{"formula": "ordered SnSe0.5S0.5", "sg": "P4/mmm, No. 123", "xc": "GGA-PBE", "calculated E_gap [eV]": 0.00}
{"formula": "wurtzite ZnS", "sg": "P63mc", "case": "neutral S vacancy, 36-atom cell", "xc": "GGA-PBE", "mean radial displacement of the defect's first coordination shell (positive outward) [angstrom]": -0.234, "max. displacement of host atoms [angstrom]": 0.560}
{"formula": "Hf2CN", "sg": "P4/mmm, No. 123", "xc": "revTPSS", "mean density of states in a window of roughly ±0.4 eV centred on E_F [states/eV per atom]": 0.211}
{"formula": "Ca2P", "sg": "R-3m", "case": "(10-11) surface, 3.5 Å film", "xc": "GGA-PBEsol", "workfunction [eV]": 2.99}
{"formula": "HfN(10-10)", "sg": "P6_3/mmc, No. 194", "case": "10.9 Å thick layer", "xc": "WC", "workfunction [eV]": 3.83, "lab value": "HfN (Fm-3m): work function = 3.7 eV"}
{"formula": "Mo3Ag", "sg": "P2/m, No. 10", "case": "neutral Mo on the Ag site, molybdenum-rich, 24 atoms/cell", "xc": "r²SCAN", "ΔE_f [eV]": 0.47}
{"formula": "Bi2O2Se", "sg": "I4/mmm, No. 139", "case": "neutral Bi-site vacancy, cell size N_atoms = 25", "xc": "PBE+D4", "remark": "doubtful: the moment doesn't fit the electron count, so bands are partly filled on this k-mesh", "calculated maximum gap around the Fermi energy [eV]": 1.004, "calculated electronic gap between occupied and empty levels [eV]": 0.000}
{"formula": "ZrNiSn half-Heusler(1 1 0)", "case": "4.3 Å thick layer", "xc": "LDA", "surface energy γ [J/m2]": 2.03}
{"formula": "Ba2LaCu2TaO8", "sg": "P4/mmm", "case": "neutral Ba vacancy, 28-atom cell", "xc": "GGA-PBE", "mean density of states in a window of roughly ±0.4 eV centred on E_F [states/eV per atom]": 0.395}
{"formula": "ordered Ga0.5Al0.5P0.5As0.5", "sg": "Pmm2, No. 25", "case": "neutral P-site vacancy (site 3 of 3), cell size N_atoms = 24", "xc": "r²SCAN", "remark": "doubtful: the cells may differ in a second way, such as a distortion that only some of them made, so their differences needn't come from the stated change", "mean radial displacement of the defect's first coordination shell (positive outward) [angstrom]": -0.108, "max. displacement of host atoms [angstrom]": 0.877}
{"formula": "NbSTe", "sg": "R3m", "case": "sheet, 1 layer", "xc": "rev-vdW-DF2", "formation energy from the elements [eV atom⁻¹]": -0.69}
{"formula": "AgCu2Sn(0 0 1)", "sg": "Cmcm, No. 63", "case": "4.4 Å thick layer", "xc": "PET-OMAD-S (machine-learned potential)", "surface energy γ [J/m2]": 0.92}
{"formula": "ordered W0.5Mo0.5Ge0.5Si1.5", "sg": "Amm2, No. 38", "xc": "LDA", "mean density of states in a window of roughly ±0.4 eV centred on E_F [states/eV per atom]": 0.165}
{"formula": "Na2CoSnO4", "sg": "C2/m, No. 12", "case": "Co-site Al, 1/4 substitution", "xc": "GGA-PBE", "total spin magnetic moment of the cell [μ_B]": 8.074, "maximum site-projected spin moment [μ_B]": 2.321}
{"formula": "SnGeO4", "sg": "P21/c", "case": "(001) surface, 5.1 Å film", "xc": "LDA", "ionization potential [eV]": 7.54}
{"formula": "ordered W0.5Mo0.5TeS", "case": "two-dimensional crystal", "xc": "GGA-PBE", "avg. NN distance r_NN [angstrom]": 2.513, "height difference Δz between the highest and lowest atoms [angstrom]": 3.885, "a [angstrom]": 3.358, "lattice parameter b [angstrom]": 5.748, "mean S–neighbor distance (3 nearest neighbors) [angstrom]": 2.416, "mean Te–neighbor distance (3 nearest neighbors) [angstrom]": 2.737}
{"formula": "AgInSn(0 1 0)", "sg": "Cm, No. 8", "case": "8.5 Å thick layer", "xc": "GGA-PBEsol", "workfunction [eV]": 3.92}
{"formula": "ordered W0.25Mo0.75Se1.5Te0.5", "sg": "P3m1, No. 156", "xc": "PBE0@PBE", "calculated maximum gap around the Fermi energy [eV]": 1.811, "calculated electronic gap between occupied and empty levels [eV]": 1.811}
{"formula": "Au", "sg": "Im-3m", "case": "(111) surface, 8.4 Å film", "xc": "GGA-PBEsol", "surface energy γ [J/m2]": 1.22, "lab value": "Au (Fm-3m): mean surface energy = 1.39 J/m² (polycrystal)"}
{"formula": "ordered Hf0.75Ti0.25N", "sg": "Pm-3m, No. 221", "case": "Ti-site Zr, 1/4 substitution", "xc": "GGA-PBEsol", "a [angstrom]": 4.452, "mean dopant–neighbour distance over the 6 closest atoms [angstrom]": 2.280, "relative change in volume per atom [%]": 1.133}
{"formula": "Pd3Li", "sg": "Pm-3m, No. 221", "case": "Li-site In, 1/8 substitution", "xc": "GGA-PBE", "a [angstrom]": 3.908, "mean dopant–neighbour distance over the 12 closest atoms [angstrom]": 2.805, "relative change in volume per atom [%]": 1.763}
{"formula": "MgCdZn4O6", "sg": "P3m1", "case": "N substituting for O (site 3 of 6), 1 in 18", "xc": "LDA", "substitution energy E_sub [eV]": 4.87}
{"formula": "ordered In0.5Ga0.5N(0 1 0)", "sg": "Cm, No. 8", "case": "6.7 Å thick layer", "xc": "r2SCAN+D3(BJ)-ATM", "EA [eV]": 4.48}
{"formula": "RuGe", "sg": "Pm-3m, No. 221", "case": "neutral Ru-site vacancy, ruthenium-rich, 32 atoms/cell", "xc": "r²SCAN", "remark": "doubtful", "ΔE_f [eV]": 1.44}
{"formula": "GeLu2TiO6", "sg": "R3, No. 146", "xc": "optB88-vdW", "remark": "doubtful", "hole eff. mass (directional harmonic avg.) [m_0]": 2.272}
{"formula": "ordered Ge0.5SiSn0.5C", "sg": "P3m1, No. 156", "case": "Ge-site Sb, 1/9 substitution", "xc": "r²SCAN", "substitution energy E_sub [eV]": 1.66}
{"formula": "B11 TiAg", "sg": "P4/nmm", "case": "(110) surface, 4.1 Å film", "xc": "LDA", "mean density of states in a window of roughly ±0.2 eV centred on E_F [states/eV per atom]": 1.251}
{"formula": "zinc-blende CdTe", "sg": "F-43m", "case": "(110) surface, 18.4 Å film", "xc": "GGA-PBEsol", "EA [eV]": 4.14, "lab value": "CdTe (cubic, F-43m): electron affinity = 4.28 eV"}
{"formula": "zinc-blende ZnSe(1 1 0)", "sg": "F-43m, No. 216", "case": "10.0 Å thick layer", "xc": "r²SCAN", "ionization potential [eV]": 5.96, "lab value": "ionisation energy = 6.82 eV ((110) face, photothreshold)"}
{"formula": "MgSnS2", "sg": "P4/mmm, No. 123", "xc": "GGA-PBE", "a [angstrom]": 3.951, "lattice constant c [angstrom]": 5.577, "crystallographic density D_x [g/cm3]": 3.951, "avg. NN distance r_NN [angstrom]": 2.788, "shortest interatomic distance [angstrom]": 2.788}
{"formula": "cubic Cs3AlF6(1 1 0)", "case": "6.5 Å thick layer", "xc": "LDA", "remark": "doubtful: it includes the strain energy of another functional's geometry", "surface energy γ [J/m2]": 0.33}
{"formula": "Li2IrGa(1 1 0)", "sg": "F-43m, No. 216", "case": "10.5 Å thick layer", "xc": "GGA-PBE", "workfunction [eV]": 3.81}